First-principles data

According to r²SCAN, tetragonal CaSnO2S (#99) (remark: doubtful) has a hole conductivity effective mass (directional harmonic mean) of 1.173 mₑ.

At the r²SCAN level, Ga2In3N5 (R3m) shows a hole conductivity effective mass (directional harmonic mean) of 0.144 mₑ.

According to PBEsol, orthorhombic Ca2PdO4 (#65) (remark: doubtful) has a hole conductivity effective mass (directional harmonic mean) of 1.837 mₑ.

At the LDA level, orthorhombic GaAl2BAs4 (#38) shows a hole conductivity effective mass (directional harmonic mean) of 0.181 mₑ.

According to r²SCAN, cubic Tl2CdZnF6 (#225) (remark: doubtful) has a hole conductivity effective mass (directional harmonic mean) of 1.983 mₑ.

According to optB88-vdW, monoclinic ZnCd3SSe2Te (#8) has a hole conductivity effective mass (directional harmonic mean) of 0.181 mₑ.

According to TASK, tetragonal GaAl2P2Sb (#119) (remark: doubtful) has a hole conductivity effective mass (directional harmonic mean) of 0.275 mₑ.

According to r²SCAN, triclinic NaLi5Cl3Br3 (#1) (remark: doubtful) has a hole conductivity effective mass (directional harmonic mean) of 1.843 mₑ.